{"formula": "WAu2O4", "sg": "P-1, #2", "xc": "the study of doping limits (r2SCAN+rVV10, against HSE06's band edges)", "n-type doping limit (E_CBM − E_F) [eV]": 1.69, "VBM-referenced Fermi energy at the hole-doping limit [eV]": -1.49, "lower of the n-type and p-type doping limits [eV]": -1.49}
{"formula": "TiLa2O5", "sg": "Cmcm, #63", "xc": "the study of doping limits (r2SCAN, against HSE06's band edges)", "n-type doping limit (E_CBM − E_F) [eV]": 0.76}
{"formula": "SnCu2Tl2Te4", "sg": "Fmm2, #42", "xc": "the study of doping limits (r2SCAN+rVV10, against HSE06's band edges)", "n-type doping limit (E_CBM − E_F) [eV]": 0.18, "VBM-referenced Fermi energy at the hole-doping limit [eV]": 0.31}
{"formula": "Bi2O2S", "sg": "Pnnm, #58", "xc": "the study of doping limits (r2SCAN, against HSE06's band edges)", "n-type doping limit (E_CBM − E_F) [eV]": -0.37, "VBM-referenced Fermi energy at the hole-doping limit [eV]": 0.85}
{"formula": "Sr2AlO3Br", "sg": "P4/nmm", "xc": "the study of doping limits (r2SCAN+rVV10, against HSE06's band edges)", "n-type doping limit (E_CBM − E_F) [eV]": 1.41}
{"formula": "WLi4O5", "sg": "I4, #79", "xc": "the study of doping limits (r2SCAN, against HSE06's band edges)", "n-type doping limit (E_CBM − E_F) [eV]": -0.04}
{"formula": "Sc3O4Br", "sg": "Cmcm", "xc": "the study of doping limits (r2SCAN, against HSE06's band edges)", "n-type doping limit (E_CBM − E_F) [eV]": -0.06, "VBM-referenced Fermi energy at the hole-doping limit [eV]": 0.77, "lower of the n-type and p-type doping limits [eV]": -0.06}
{"formula": "TaBiO4", "sg": "Pnna, #52", "xc": "the study of doping limits (r2SCAN, against HSE06's band edges)", "n-type doping limit (E_CBM − E_F) [eV]": 0.95, "VBM-referenced Fermi energy at the hole-doping limit [eV]": 1.23}
{"formula": "Ag2CdSiTeSe3", "sg": "Cm", "xc": "the study of doping limits (r2SCAN+rVV10, against HSE06's band edges)", "n-type doping limit (E_CBM − E_F) [eV]": 0.56, "VBM-referenced Fermi energy at the hole-doping limit [eV]": 0.06, "lower of the n-type and p-type doping limits [eV]": 0.06}
{"formula": "CuBSeS", "sg": "Cc, #9", "xc": "the study of doping limits (r2SCAN, against HSE06's band edges)", "n-type doping limit (E_CBM − E_F) [eV]": 1.71, "VBM-referenced Fermi energy at the hole-doping limit [eV]": -0.89, "lower of the n-type and p-type doping limits [eV]": -0.89}
{"formula": "Ga2ZnSiAs4", "sg": "I-42m, #121", "xc": "the study of doping limits (r2SCAN, against HSE06's band edges)", "n-type doping limit (E_CBM − E_F) [eV]": 0.714, "VBM-referenced Fermi energy at the hole-doping limit [eV]": 0.00}
{"formula": "Al2Sr3N4", "sg": "Pnna, #52", "xc": "the study of doping limits (r2SCAN, against HSE06's band edges)", "n-type doping limit (E_CBM − E_F) [eV]": -0.03, "VBM-referenced Fermi energy at the hole-doping limit [eV]": 0.51}
{"formula": "HgCd3O4", "sg": "Pmn21", "xc": "the study of doping limits (r2SCAN, against HSE06's band edges)", "n-type doping limit (E_CBM − E_F) [eV]": -1.59, "VBM-referenced Fermi energy at the hole-doping limit [eV]": 0.79}
{"formula": "Lu2SeS2", "sg": "Immm, #71", "xc": "the study of doping limits (r2SCAN+rVV10, against HSE06's band edges)", "n-type doping limit (E_CBM − E_F) [eV]": -0.76, "VBM-referenced Fermi energy at the hole-doping limit [eV]": 0.63}
{"formula": "CuIn2AsTe2", "sg": "I-4m2", "xc": "the study of doping limits (r2SCAN, against HSE06's band edges)", "n-type doping limit (E_CBM − E_F) [eV]": -0.27, "VBM-referenced Fermi energy at the hole-doping limit [eV]": -0.03, "lower of the n-type and p-type doping limits [eV]": -0.27}
{"formula": "Ba2InNbO6", "sg": "Fm-3m", "xc": "the study of doping limits (r2SCAN, against HSE06's band edges)", "n-type doping limit (E_CBM − E_F) [eV]": 1.21, "VBM-referenced Fermi energy at the hole-doping limit [eV]": 1.09, "lower of the n-type and p-type doping limits [eV]": 1.09}